(11-1)-oriented Ti3Al7 surface (C2/m, #12) by r²SCAN => E_surf 1.4 J m-2
RhIr3Ge4 (Pm, #6) by r²SCAN => enthalpy of formation -0.4 eV atom⁻¹
Al3VO6 (R3) by SCAN => enthalpy of formation -3.2 eV atom⁻¹
Hf2Ni2AlSb (I-42d, #122) by r²SCAN => volume per atom 18 Å³ per atom
CsZnCoTe3 (C222_1, #20) by r2SCAN+rVV10 => net spin moment 0.0 μB per atom
Mg3ZnTe4 (P-43m) by HSE06 => calculated smallest direct gap 2.82 eV, calculated band gap including spin-orbit coupling 2.52 eV
YCo2B2 (I4/mmm) by r²SCAN => enthalpy of formation -0.5 eV atom⁻¹
Ca4ScGaAl2O10 (P2_1/c, #14) by HSE06 => calculated band gap 5.3 eV
(10-10)-oriented Ba2GaNbO6 surface (P-3m1, #164) by r²SCAN => E_surf 1.2 J m-2
(011)-oriented LaBi10CuTa4O28 surface (P1, #1) by r²SCAN => E_surf 0.6 J m-2
(0001)-oriented Co18Au20Ge3 surface (P-3, #147), slab: large by r²SCAN => carbon adsorption energy calculated with the r²SCAN functional 3.73 eV, CH3 adsorption energy (r2SCAN) 0.31 eV, ΔE(C*) − ΔE(CH3*) computed with r2SCAN 3.42 eV
Er15Lu48Si (P-6m2, #187) by PBEsol => enthalpy of formation 0.0 eV atom⁻¹
(001)-oriented Ag7Bi8As9 surface (Pm, #6) by RPBE (remark: relaxed again to a volume 9% larger than its try's) => E_ads of COOH (RPBE) 0.23 eV
(21-31)-oriented La2Pd6B surface (R-3m, #166) by r²SCAN => vacuum work function 3.9 eV
CaPdInPb (Cmc2_1, #36) by r²SCAN => enthalpy of formation -0.6 eV atom⁻¹
GdHf16Ta(CN2)9N18 (P3m1) by r2SCANh (remark: the magnetic order is undecided) => net spin moment 0.1 μB per atom
C40 TaSi2 (P6_422, #181) by r²SCAN => crystallographic density Dx 9.11 g/cm³, energy relative to competing phases -104 meV/atom, energy of cohesion 6.22 eV atom⁻¹, N(EF) 0.31 per eV per atom; vs experiment: density = 9.14 g/cm³ (hexagonal, theoretical density)
LaLu3Cr6O24 (P-1, #2) by r²SCAN => volume per atom 14 Å³ per atom
Co4Ga3Sn (Im-3m, #229) by r2SCAN+rVV10 (remark: the magnetic order is undecided) => highest magnetic moment on any atom 0.76 μ_B, net magnetization 0.30 T, modulus of the electron spin polarization P(EF) 20 %, energetic preference for ferromagnetism over the lowest-lying alternative ordering 0.0 meV per magnetic atom
Y26Ni4Co9PdSi13I25 (R3), (0001) surface by PET-MAD => ΔE_ads of undissociated H2 (relaxed and computed with an ML potential) -0.27 eV
Cu2Sc2O5 (Pna21), (201) surface by r²SCAN (remark: may be polar) => E_surf 1.3 J m-2
MgSeO3·3H2O (P213) by r²SCAN => incompressibility 42 GPa
NiCu2Al3 (P-3m1, #164), point defect H_i by revTPSS (remark: in a cell of 18 atoms) => H binding energy (one added atom) -1.23 eV, lattice volume expansion due to a single hydrogen interstitial 4.4 Å^3
YHfSn (P4/nmm, #129) by r²SCAN (remark: the magnetic order is undecided) => highest magnetic moment on any atom 0.07 μ_B, net magnetization 0.01 T, modulus of the electron spin polarization P(EF) 14 %, energetic preference for ferromagnetism over the lowest-lying alternative ordering 0.0 meV per magnetic atom